Simulation summary

Within hybrid DFT (HSE06), LuMn2Sn2 (I4/mmm) (remark: not the ground state) is found to have a formation energy of -0.22 eV/atom.

Within rVV10, AgHg2InSe2S2 (P1) (remark: doubtful: it includes the strain energy of another functional's geometry) is found to have a formation energy of -0.27 eV/atom.

HfZrTaO6 (I4mm) was studied in DFT-PBEsol, where its formation energy equals -3.18 eV/atom.

Within DFT (r2SCAN), Rb2NiPbO4 (P2/m) is found to have a formation energy of -1.23 eV/atom.

Cd3HgS2Te2 (Pm) was studied in PBEsol+D3(BJ) (remark: doubtful: it includes the strain energy of another functional's geometry), where its formation energy equals -0.34 eV/atom.

NiPdSi (P4/nmm) was studied in MACE-MPA-0 (machine-learned potential), where its formation energy equals -0.49 eV/atom.

Within DFT-PBEsol, Sr2Ge3O8 (C2/m) is found to have a formation energy of -2.25 eV/atom.

Within LAK, InGaSb2 (R-3m) is found to have a formation energy of 0.07 eV/atom.

In7AlAs8 (Pmmm) was studied in OFR2 (remark: doubtful: it includes the strain energy of another functional's geometry), where its formation energy equals -0.14 eV/atom.

Within MACE-MPA-0 (machine-learned potential), ZrV2SiC4 (P3m1) is found to have a formation energy of -0.04 eV/atom.

Within DFT-PBEsol, Ag2CuPTe4 (I-4) is found to have a formation energy of 0.05 eV/atom.

Within DFT (r2SCAN), Hg2Be4Se3Te3 (P3m1) is found to have a formation energy of -0.41 eV/atom.

Mn2NiAl2B2 (Cmmm) was studied in DFT-PBEsol, where its formation energy equals -0.58 eV/atom.

BaNbP2 (R-3m) was studied in DFT (r2SCAN), where its formation energy equals -0.94 eV/atom.

Within SCAN, LiAg2SbCl6 (R3) is found to have a formation energy of -1.02 eV/atom.

ScCoSiC (Pmc21) was studied in hybrid DFT (HSE06), where its formation energy equals -0.01 eV/atom.

Within HSE06+D3(BJ), ZrTeSe4 (C2/m) is found to have a formation energy of -0.75 eV/atom.

MnRhNiIn (Pmmm) was studied in AM05 (remark: doubtful: it includes the strain energy of another functional's geometry), where its formation energy equals -0.10 eV/atom.

Ba2CaSe2F2 (P-4m2) was studied in DFT-PBEsol, where its formation energy equals -2.77 eV/atom.

Within hybrid DFT (HSE06), Pt4Ge (P-1) (remark: doubtful: it includes the strain energy of another functional's geometry) is found to have a formation energy of -0.31 eV/atom.

CuAg3 (Pm-3m) was studied in DFT-PBEsol, where its formation energy equals 0.07 eV/atom.

Within DFT-PBEsol, Mn2CoIn (F-43m) (remark: doubtful) is found to have a formation energy of 0.15 eV/atom.

Pb3Hg4STe6 (R3m) was studied in DFT-PBEsol, where its formation energy equals -0.13 eV/atom.

TiNbW2Ru4Co8 (I4mm) was studied in DFT-PBEsol, where its formation energy equals -0.14 eV/atom.